Computed values

r²SCAN predicts that NbTi2Si2C5 (P3m1) has a lattice constant a of 3.239 Å and a lattice constant c of 13.47 Å.

r²SCAN gives MgLa2Al (Fm-3m) a lattice constant a of 7.764 Å, a density of 4.670 g/cm³, a mean distance to the nearest neighbour of 3.362 Å and a shortest distance between two atoms of 3.362 Å.

r²SCAN gives FeCo5Ga2 (I4/mmm, no. 139) a lattice constant a of 4.045 Å and a lattice constant c of 11.33 Å.

r²SCAN gives La substituting for Lu in Lu2Ti2O7 (lutetium titanate) (C2/m, no. 12) (site fraction 1/6) a lattice constant a of 6.742 Å, a lattice constant b of 9.232 Å, a lattice constant c of 5.202 Å, a mean distance from the doped site to its 6 nearest neighbours of 2.412 Å and a change in volume per atom of 1.960 %.

r²SCAN predicts that Y substituting for Ca in Sr4CaO5 (I4/m) (1 in 4) has a lattice constant a of 8.028 Å, a lattice constant c of 5.106 Å, a mean distance from the doped site to its 6 nearest neighbours of 2.360 Å and a change in volume per atom of -0.299 %.

r²SCAN predicts that Ca4LaY3Te8 (R-3m) has a lattice constant a of 8.854 Å and a lattice constant c of 22.08 Å.

r²SCAN gives Sr6ZrO8 (Fm-3m, no. 225) a lattice constant a of 10.16 Å, a density of 4.714 g/cm³, a mean distance to the nearest neighbour of 2.355 Å and a mean distance from Sr to its 6 nearest neighbours of 2.561 Å.

r²SCAN gives P substituting for Te in Pd2BiTe3 (P-3m1, no. 164) (site fraction 1/18) a lattice constant a of 8.121 Å, a lattice constant c of 5.332 Å, a mean distance from the doped site to its 3 nearest neighbours of 2.440 Å and a change in volume per atom of -1.252 %.

r²SCAN predicts that Nb substituting for Zr in ZrNi2Si2 (I4/mmm) (1 in 5) has a lattice constant a of 3.711 Å, a lattice constant c of 9.724 Å, a mean distance from the doped site to its 16 nearest neighbours of 2.955 Å and a change in volume per atom of -1.235 %.

r²SCAN gives ZrTi3Au4 (P4mm, no. 99) a lattice constant a of 4.790 Å and a lattice constant c of 6.150 Å.

r²SCAN gives Pb substituting for Si (site 3 of 3) in beta′-Mg9Si5 (site fraction 1/10) a lattice constant a of 7.203 Å, a lattice constant c of 12.39 Å, a mean distance from the doped site to its 9 nearest neighbours of 2.958 Å and a change in volume per atom of 2.573 %.

r²SCAN predicts that GeSi5 (Pmm2, no. 25) has a lattice constant a of 3.871 Å, a lattice constant b of 11.63 Å and a lattice constant c of 5.471 Å.